oxygen on a monolayer of Ru on Zn on Ag(111) at -3.5% strain | PET-MAD (a learned potential) | adsorption energy of oxygen at a coverage of 1/4 ML: -4.62 eV | ΔE<sub>ads</sub>(O, 1/4 → 1/2 ML): -3.94 eV | E<sub>ads</sub>(O) from 1/2 to 1 ML: -3.25 eV | O–surface stretching frequency at 1/4 ML: 509 cm-1
atomic oxygen on a Mg monolayer on Cd/Mg(0001) at a strain of -0.5% | PET-MAD (a learned potential) | adsorption energy of oxygen at a coverage of 1/4 ML: -5.38 eV | ΔE<sub>ads</sub>(O, 1/4 → 1/2 ML): -5.62 eV | E<sub>ads</sub>(O) from 1/2 to 1 ML: -5.84 eV | O–surface stretching frequency at 1/4 ML: 146 cm-1
atomic oxygen on the Hf monolayer supported on Sc(0001) at a strain of +7% | PET-MAD (a learned potential) | adsorption energy of oxygen at a coverage of 1/4 ML: -7.53 eV | ΔE<sub>ads</sub>(O, 1/4 → 1/2 ML): -7.09 eV | E<sub>ads</sub>(O) from 1/2 to 1 ML: -6.34 eV | O–surface stretching frequency at 1/4 ML: 418 cm-1
oxygen on a monolayer of Re on Tc(0001) | the mean of r2SCAN and BEEF-vdW | adsorption energy of oxygen at a coverage of 1/4 ML: -3.43 eV | ΔE<sub>ads</sub>(O, 1/4 → 1/2 ML): -3.36 eV | E<sub>ads</sub>(O) from 1/2 to 1 ML: -2.89 eV | ΔΦ at 1/4 ML: 0.16 eV | O–surface stretching frequency at 1/4 ML: 546 cm-1 | ΔE<sub>swap</sub> of the top two layers with O adsorbed: -0.21 eV atom⁻¹
O on Mo/V/Mo(110) (ε = -4.5%) | PET-MAD (a learned potential) | adsorption energy of oxygen at a coverage of 1/4 ML: -4.92 eV | ΔE<sub>ads</sub>(O, 1/4 → 1/2 ML): -4.48 eV | E<sub>ads</sub>(O) from 1/2 to 1 ML: -3.84 eV | O–surface stretching frequency at 1/4 ML: 520 cm-1
oxygen chemisorbed on a one-atom-thick nickel overlayer on technetium on the (0001) face of ruthenium at -2.5 percent strain | PET-MAD (a learned potential) | adsorption energy of oxygen at a coverage of 1/4 ML: -3.53 eV | ΔE<sub>ads</sub>(O, 1/4 → 1/2 ML): -2.78 eV | E<sub>ads</sub>(O) from 1/2 to 1 ML: -1.60 eV | O–surface stretching frequency at 1/4 ML: 453 cm-1
atomic oxygen on the Al monolayer supported on Mg(0001) at a strain of -4.8% | PET-MAD (a learned potential) | adsorption energy of oxygen at a coverage of 1/4 ML: -5.33 eV | ΔE<sub>ads</sub>(O, 1/4 → 1/2 ML): -5.77 eV | E<sub>ads</sub>(O) from 1/2 to 1 ML: -6.38 eV | O–surface stretching frequency at 1/4 ML: 285 cm-1
-3%-strained rhodium (111) surface with adsorbed O atoms | PET-MAD (a learned potential) | adsorption energy of oxygen at a coverage of 1/4 ML: -2.70 eV | ΔE<sub>ads</sub>(O, 1/4 → 1/2 ML): -2.20 eV | E<sub>ads</sub>(O) from 1/2 to 1 ML: -0.801 eV | O–surface stretching frequency at 1/4 ML: 541 cm-1
-1.8%-strained technetium (0001) surface with adsorbed O atoms | the mean of r2SCAN and BEEF-vdW | adsorption energy of oxygen at a coverage of 1/4 ML: -3.49 eV | ΔE<sub>ads</sub>(O, 1/4 → 1/2 ML): -3.23 eV | E<sub>ads</sub>(O) from 1/2 to 1 ML: -2.69 eV | ΔΦ at 1/4 ML: 0.38 eV | O–surface stretching frequency at 1/4 ML: 527 cm-1 | ΔE<sub>swap</sub> of the top two layers with O adsorbed: 0.00 eV atom⁻¹
oxygen chemisorbed on a one-atom-thick platinum overlayer on osmium on the (0001) face of rhenium at +4 percent strain | BEEF-vdW (Quantum ESPRESSO, free layers: 2, layers: 4) | adsorption energy of oxygen at a coverage of 1/4 ML: -0.899 eV | ΔE<sub>ads</sub>(O, 1/4 → 1/2 ML): -0.505 eV | E<sub>ads</sub>(O) from 1/2 to 1 ML: 0.339 eV | O–surface stretching frequency at 1/4 ML: 401 cm-1
atomic oxygen on the Zn monolayer supported on Pt(111) at a strain of -4.5% | PET-MAD (a learned potential) | adsorption energy of oxygen at a coverage of 1/4 ML: -3.07 eV | ΔE<sub>ads</sub>(O, 1/4 → 1/2 ML): -2.48 eV | E<sub>ads</sub>(O) from 1/2 to 1 ML: -0.0805 eV | O–surface stretching frequency at 1/4 ML: 414 cm-1
atomic oxygen on the Al monolayer supported on Re(0001) at a strain of +2% | PET-MAD (a learned potential) | adsorption energy of oxygen at a coverage of 1/4 ML: -5.56 eV | ΔE<sub>ads</sub>(O, 1/4 → 1/2 ML): -5.27 eV | E<sub>ads</sub>(O) from 1/2 to 1 ML: -6.22 eV | O–surface stretching frequency at 1/4 ML: 349 cm-1
-1%-strained rhenium (0001) surface with adsorbed O atoms | BEEF-vdW (VASP) | adsorption energy of oxygen at a coverage of 1/4 ML: -3.37 eV | O–surface stretching frequency at 1/4 ML: 539 cm-1
oxygen on Pt(111) at -1.3% strain | PET-MAD (a learned potential) | adsorption energy of oxygen at a coverage of 1/4 ML: -2.01 eV | ΔE<sub>ads</sub>(O, 1/4 → 1/2 ML): -1.24 eV | E<sub>ads</sub>(O) from 1/2 to 1 ML: 0.0209 eV | O–surface stretching frequency at 1/4 ML: 466 cm-1
+9%-strained molybdenum (110) surface with adsorbed O atoms | r2SCAN (our DFT code) | adsorption energy of oxygen at a coverage of 1/4 ML: -4.17 eV | ΔE<sub>ads</sub>(O, 1/4 → 1/2 ML): -4.06 eV | E<sub>ads</sub>(O) from 1/2 to 1 ML: -3.58 eV | O–surface stretching frequency at 1/4 ML: 459 cm-1
O adsorbed on monolayer Pt on Ir(111) | r2SCAN (VASP, free layers: 2, k points: 12, layers: 4) | adsorption energy of oxygen at a coverage of 1/4 ML: -0.726 eV | ΔE<sub>ads</sub>(O, 1/4 → 1/2 ML): -0.178 eV | E<sub>ads</sub>(O) from 1/2 to 1 ML: 0.982 eV | ΔΦ at 1/4 ML: 0.36 eV